DFT results

Calculations on the reaction Ru(cod)(CO)3(g) + 2 CH3CH2OH(g) → Ru(s) + 2 CH3CHO(g) + 4 C2H4(g) + 3 CO(g) (cod: 1,5-cyclooctadiene) with r2SCAN+rVV10//rev-vdW-DF2 (remark: this method missed its lab check, putting depositions too far uphill) yield an electronic reaction energy of 6.08 eV, a reaction free energy with each gas at 1 bar (200 °C) of 0.72 eV, a reaction free energy with each gas at 1 bar (300 °C) of -0.27 eV and a reaction free energy with each gas at 1 bar (400 °C) of -1.24 eV.
Calculations on the conversion of adsorbed Rh(CH2CHCH2)3 and adsorbed hydrogen into adsorbed Rh(CH2CHCH2)2 and adsorbed CH3CHCH2 on Rh(211) with r2SCAN+rVV10//rev-vdW-DF2 (remark: this method puts whole depositions too far uphill; the slab's lower magnetic state isn't used) yield a reaction energy (each species adsorbed separately) of -0.82 eV.
With RPBE ΔSCF on r2SCAN+rVV10 geometries, we obtain for a surface Ir atom (bonded to 9 Ir, and to Al of the adsorbate; 1.3 Å below the adsorbate-free surface's top heavy atom) beside reacted AlEt3 (split into C4H10Al (on Ir and O) and C2H5 (on O)) on (2×2)-O_fcc/Ir(111) at θ_O = 0.25 (areal coverage of 0.98 per square nanometer) (remark: its lab check passed, but had no case like this; other products may be lower) a core-level Ir 4f7/2 binding energy (from the Fermi level, calibrated to one measured line) of 60.42 eV and a core-level Ir 4f7/2 binding-energy shift (relative to the substrate's own line) of -0.39 eV.
Calculations on an H atom (of a hydroxyl; nearest O at 0.964 and 2.08 Å; its O has Ga at 1.88 Å (which has 5 O), Zn at 2.20 Å (5 O)) at interstitial H (charge -1; as a hydroxyl; nearest metals Ga at 2.6 Å, Zn at 2.7 Å, Ga at 3.1 Å, Ga at 3.2 Å and Ga at 3.3 Å) in Ga-Zn-O in the amorphous phase (Ga:Zn at. ratio 5:1) with r2SCAN (remark: such values missed their lab check, which had only other elements; a learned potential made the glass; metals trap two of the electrons, and in HSE06 such forms are almost never as stable as charge +1; includes a lasting rearrangement of the glass) yield a quadrupole coupling C_Q of ²H of 0.300 MHz and a field-gradient asymmetry η of 0.02.
Calculations on Si diffusion by exchange with a vacancy in ditantalum carbide (Ta2C) [P-3m1] (at a Ta lattice site with a paired Ta vacancy, rich limits bounded by the pure elements or by spontaneously forming vacancies, no competing compounds included) with PBEsol on r2SCAN geometries (remark: the same calculation in r2SCAN missed its lab check; diffusion in real samples may be far faster) yield an activation energy of diffusion with equilibrium vacancies (Ta-rich) of 8.31 eV and an activation energy of diffusion with equilibrium vacancies (C-rich) of 7.31 eV.
With r2SCAN on PBEsol geometries, we obtain for randomly distributed Al_Sc substitutional defects in scandium trialuminide (Al3Sc) [Pm-3m] (c = 5.8/100 per lattice site, or 23% relative to Sc sites only) a density of states at the Fermi level of 0.38 states/(eV atom).
Calculations on Al replacing Hf in baddeleyite-type hafnium dioxide (charge 0, spin 1/2, about C1 symmetry, nucleus: O with 1 Al at 1.93 Å and 2 Hf at 2.02 to 2.04 Å, 2.66 Å from the atom with the most spin) with r2SCAN on HSE06 geometries (remark: a lower, rearranged state exists) yield a quadrupole coupling eQVzz/h of ¹⁷O of -0.45 MHz and a net spin on the atom (in its Voronoi cell) of 0.034 electrons.
Calculations on the reaction N-H* + AlMe2(OiPr) → N-AlMe2* + iPrOH (AlMe2(OiPr) = isopropoxodimethylaluminium) on amorphous Si3N4 with surface densities of 4.3 NH2 and 4.3 NH per nm² (supercell area 1.16 nm², p_gas = 10 Pa) with transition-state theory on optB88-vdW//r2SCAN+rVV10 (remark: r2SCAN+rVV10 missed its lab check on sticking probabilities; a lower path may exist; its edge-sharing tetrahedra may be unusually reactive; one patch of a glass that a learned potential made; the slab has a lower form) yield a log10 of the net rate per site in s⁻¹, ignoring competing reactions (150 °C) of 2.4, a log10 of the net rate per site in s⁻¹, ignoring competing reactions (250 °C) of 4.3, a log10 of the net rate per site in s⁻¹, ignoring competing reactions (350 °C) of 4.3 and a log10 of the net rate per site in s⁻¹, ignoring competing reactions (450 °C) of 4.2.
Calculations on substitutional F at the O site in a-InGaZnO with In:Ga:Zn = 4:2:3 (oxygen site, original nearest neighbors: Zn 2.08 Å, In 2.11 Å, In 2.18 Å, In 2.21 Å) with r2SCAN (remark: a learned potential made the glass; not checked against measurements; one site in one model; in a larger cell the conduction band may take its electrons) yield a transition level below conduction band (+1/-1) of -1.09 eV.
Calculations on a two-atom system of uncharged Ag and La in free space (lowest state found, E_int/Vnn, with Vnn the nuclear repulsion energy) with scalar-relativistic r2SCAN (remark: not checked against measurements) yield a screening function (0.8 Å apart) of 0.0147, a screening function (0.9 Å apart) of 0.0103 and a screening function (1 Å apart) of 0.00705.
With transition-state theory on r2SCAN+rVV10, we obtain for the reaction Si-O + H2O → Si-OH + H-O of one molecule with one Si-O bond in densified vitreous SiO2 (at a typical Si–O–Si linkage of 131°, breaking bond 1.63 Å, target Si bonded to 4 O, leaving O to 2 Si) (remark: not checked against measurements; the glass is a bond-switching model; other bonds change too; may be several orders of magnitude too high; the attacked bond doesn't fully break; no tunnelling or back reaction) a log10 of the rate per bond in s⁻¹ (in equilibrium with the gas at 1 bar, 25 °C) of -21.9.
With optB88-vdW on rev-vdW-DF2 geometries, we obtain for an ordered monolayer of the sulfonic acid C12H26O3S (R-SO3H → RSO3* + ½ H2, R = dodecyl) on bare W(110) substrate (2-molecule cell, 4.04 molecules/nm²) (remark: this kind of calculation missed its lab check; such changes were mostly too negative; noisy by about 0.05 eV) a change in work function on coating of -3.24 eV.
With r2SCAN, we obtain for S on O's site in cubic Y2O3 [Ia-3] (remark: this charge state isn't settled) a Bader charge of the S atom (defect charge -1) of -1.37 e.
With r2SCAN+rVV10, we obtain for Hf(NEtMe)4 adsorbed on Si(100)-(2×1), with one OH and one H on each dimer, and every OH on the same side of the row (adsorbed as the whole molecule, 0.42 per square nanometre) (remark: at best metastable, as a reacted form is lower in r2SCAN+rVV10) a net Bader charge on the adsorbate of 0.14 e and a vacuum level shift on adsorption of -0.20 eV.
With LAK on r2SCAN geometries, we obtain for a Zn atom (bonded to 4 O; 2.98 Å from the defect) at interstitial H (charge -1; as a hydroxyl; nearest metals Ga at 2.5 Å, Zn at 2.5 Å, In at 2.7 Å, Zn at 3.0 Å and In at 3.1 Å) in InGaZnO4 in a low-density amorphous state at 5.24 g/cm³ (remark: such values missed their lab check; a learned potential made the glass; it may ionize in a larger cell; metals trap two of the electrons, and in HSE06 such forms are almost never as stable as charge +1; includes a lasting rearrangement of the glass) a quadrupole coupling C_Q of ⁶⁷Zn of -20.7 MHz.
With harmonic transition-state theory on rev-vdW-DF2, we obtain for the surface reaction MoOCl4_ads → MoCl4_ads + O_ads on single-crystal Mo(111) (remark: this method missed its lab check on barriers; it probably has a faster way to split; only an estimate, as no saddle converged; a reactant or product has no intact minimum) a log10 of the backward rate constant in s⁻¹ (300 °C, per site at unit coverages) of 8.2.